Computed values

Calculations on Ag2CdSnSe2Te2 in Fmm2 with DFT-HSE06 yield a computed direct gap Eg,dir of 0.439 eV and a directional harmonic mean hole mass ⟨1/mh*⟩⁻¹ of 0.173 m₀.
Calculations on Ag2HgCl2Br2 in C2, #5 (shear strain of +3.38% between the [001] and [010] directions) with GFN1-xTB (tight binding) yield a computed direct gap Eg,dir of 3.028 eV.
With DD-RSH-CAM+SOC, we obtain for MgAl2SnO6 in P-3m1, #164 (lattice fixed to that of MgGa2SnO6) a computed direct gap Eg,dir of 2.944 eV.
With DFT (LDA), we obtain for RbMgSbI6 in P312 (at 8 GPa) a computed direct gap Eg,dir of 2.100 eV.
Calculations on GaTaO4 in Cmmm, #65 (uniaxially strained by +3% along [010]) with DFT-HSE06 yield a computed direct gap Eg,dir of 3.709 eV, a strain energy Es of 5.734 meV/atom and a σ (uniaxial, tension positive) of 5.643 GPa.
With PBEsol+D3(BJ), we obtain for RbBeAs in P-6m2, #187 a computed direct gap Eg,dir of 0.487 eV.
With DFT-HSE06, we obtain for MgCuP in P4/nmm a computed direct gap Eg,dir of 1.279 eV and a directional harmonic mean hole mass ⟨1/mh*⟩⁻¹ of 0.202 m₀.
With DD-r2SCANH, we obtain for BaMg2O3 in P-3m1, #164 a computed direct gap Eg,dir of 4.003 eV.
With HISS, we obtain for Ag2HgSiSe4 in I-42m, #121 (shear strain of +6.75% between the [110] and [001] directions) a computed direct gap Eg,dir of 1.440 eV, a strain energy Es of 7.755 meV/atom and a τ of 1.425 GPa.
Calculations on ordered Mg0.5Hg0.5S in I-42d, #122 with HISS+SOC yield a computed direct gap Eg,dir of 2.688 eV.
Calculations on SrNiF6 in R-3m (-4.5% biaxial strain in the (11-20) plane, other dimensions held) with mTASK yield a computed direct gap Eg,dir of 2.528 eV.
Calculations on SrBiAsO6 in P312, #149 ((0001) biaxial strain, ε = +1.2%) with r2SCAN+D3(BJ) yield a computed direct gap Eg,dir of 2.174 eV.